Computed values

crystal; symmetry; functional; result
scheelite NbGdO₄; -; r2SCAN and HSE06; "ε_inf 4.21; vibrational part of the static dielectric constant 13.7; index of refraction 2.05; double refraction 0.057; optical reflectivity at photon energies below Eg 0.119; clamped-ion polarisability 9.47 Å³ per formula unit"
MnWF6; R-3; HSE; "ε_inf 2.34; index of refraction 1.53; double refraction 0.025; optical reflectivity at photon energies below Eg 0.044; clamped-ion polarisability 8.47 Å³ per formula unit"